* single N-for-O substitution in a low-density model of amorphous InGaZnO₄ at 5.24 g/cm³, threefold O site in the pristine host, with Ga at 1.82 Å, Zn at 1.90 Å and In at 2.11 Å: DD-PBE0 (remark: a learned potential made the glass; not checked against measurements, and a related check on crystals missed; a single hole may be bound too weakly; one site in one model; includes a lasting rearrangement of the glass) effective correlation energy U 0.80 eV
* nitrogen substituting for oxygen in amorphous indium gallium zinc oxide (In:Ga:Zn = 4:1:1), site: O, original coordination: 4 In (2.05, 2.18, 2.26, 2.46 Å): HSE06 (relaxed in HSE06) (remark: a learned potential made the glass; not checked against measurements, and a related check on crystals missed; one site in one model) effective correlation energy U 0.32 eV
* interstitial H near the interface of nitrided SiO2 on 4H-SiC(11-20), 3.8 Å into the 4H-SiC from interface 2, bonded to 1 C + 1 Si at charge +1, bonded to 3 Si at charge -1: HSE06 (remark: one site in one model; this method missed its lab check) effective correlation energy U (charge 0) -1.28 eV
* N_O in amorphous In-Ga oxide (In:Ga = 3:1), O site, first coordination shell in the undefected structure: 2 Ga (1.81, 1.99 Å) + 1 In (2.10 Å): HSE06 (remark: a learned potential made the glass; not checked against measurements, and a related check on crystals missed; a single hole may be bound too weakly; one site in one model; includes a lasting rearrangement of the glass) effective correlation energy U -0.86 eV
* oxygen vacancy near the a-Al₂O₃/a-In₃GaZn₂O₈ interface, interface 2, depth 1.4 Å into a-Al₂O₃, 3 aluminum neighbors: HSE06 (remark: one site in one model; a nearby site is lower; a lower state of another sort isn't counted; includes a wider rearrangement of the stack; not converged with the cell's size; a lower structure may be missing; this method missed its lab check) effective correlation energy U (charge +1) -1.33 eV
* H_i in the interfacial region of SiO₂ on Si(110), 2.2 Å into Si, measured from interface 1, 2 Si bonds (q = +1), 1 Si bonds (q = -1): r2SCAN (remark: one site in one model; the same calculation in HSE06 missed its lab check) effective correlation energy U (charge 0) -0.45 eV
* vacant N site close to the coherent, pseudomorphic Al₀.₂₅Ga₀.₇₅N/GaN(0001) interface, 1.0 Å into Al₀.₂₅Ga₀.₇₅N from interface 1, the Ga-polarity (0001) surface of GaN adjoining Al₀.₂₅Ga₀.₇₅N, 4 Ga first neighbours: HISS (remark: one site in one model; the same calculation in HSE06 missed its lab check) effective correlation energy U (charge +2) -0.06 eV, effective correlation energy U (charge +1) 2.78 eV, effective correlation energy U (charge 0) 0.05 eV
* O₂ as a molecular interstitial in an amorphous oxide with cation composition In:Zn = 1:5, at a site beside a void where it rests at charge 0 as a triplet O2 molecule, with O bonded to Zn at 2.35 Å, Zn at 2.46 Å, and O bonded to Zn at 2.43 Å: HISS (remark: a learned potential made the glass; not checked against measurements, and a related check on crystals missed; one site in one model) effective correlation energy U 0.07 eV
* N on O's site in amorphous In-Ga-Zn oxide (In:Ga:Zn = 2:2:1), at an O site originally bonded to Ga at 1.86 Å, Ga at 1.92 Å, In at 2.17 Å: DD-PBE0 (remark: a learned potential made the glass; not checked against measurements, and a related check on crystals missed; a single hole may be bound too weakly; one site in one model) effective correlation energy U 0.25 eV
* N_O in amorphous In-Ga oxide (In:Ga = 1:2), O site, d(O–Ga) = 1.90, 1.90, 1.97 Å and d(O–In) = 2.54 Å in the defect-free cell: r2SCAN (remark: a learned potential made the glass; not checked against measurements, and a related check on crystals missed; a single hole may be bound too weakly; one site in one model) effective correlation energy U -0.48 eV
* Ga vacancy near the interface of Al2O3 on GaN(0001), GaN (0001) Ga-face against Al₂O₃, interface 1, 6.1 Å into GaN, site bonded to 4 N: TASK (remark: one site in one model; a broken-symmetry spin state; the same calculation in HSE06 missed its lab check) effective correlation energy U (charge 0) 0.90 eV
* interstitial O near the a-HfO₂/a-InGaZn₄O₇ interface, a-HfO₂ side, 4.3 Å from interface 1, nearest neighbors 2 Hf and 1 O (q = +2), 3 Hf (q = -2): TASK (remark: one site in one model; not converged with the cell's size; the same calculation in HSE06 missed its lab check) effective correlation energy U (charge +1) 1.12 eV, effective correlation energy U (charge 0) 1.15 eV, effective correlation energy U (charge -1) -0.85 eV